Calculated properties

| compound | case | method | remark | smallest-magnitude principal value of the ¹⁸¹Ta hyperfine coupling tensor [MHz] | tantalum-181 hyperfine A-tensor principal value of intermediate magnitude [MHz] | ¹⁸¹Ta A-tensor principal component with the largest absolute value [MHz] |
|---|---|---|---|---|---|---|
| m-hafnium dioxide | Ta substitutional on Hf next to an In substitutional on Hf, charge -1, spin 1/2, about C1 symmetry, nucleus: Ta with 7 O at 2.01 to 2.23 Å, part of the defect and with the most spin | DFT-HSE06 | transition-metal guests' couplings missed their lab check; much of the isotropic part may be the PAW potential's error; the PAW potential made test molecules' isotropic parts too large; the orbital term is left out, and may be large; the isotropic part lacks core polarization; in a test radical the isotropic part was over 25% off the all-electron value | -298 | -505 | -567 |